DFT-PBEsol gives ZnMgTe2 in Cm a mean Te-site bond distance (CN = 4) of 2.708 Å.
DFT-PBE gives ZnCdMg2Te4 in Cm a mean Te-site bond distance (CN = 4) of 2.797 Å.
DFT-r2SCAN gives Cd3Zn2Mg3Te8 in Pm a mean Te-site bond distance (CN = 4) of 2.777 Å.
DFT-PBEsol gives MgCd2ZnTe4 in Cm a mean Te-site bond distance (CN = 4) of 2.764 Å.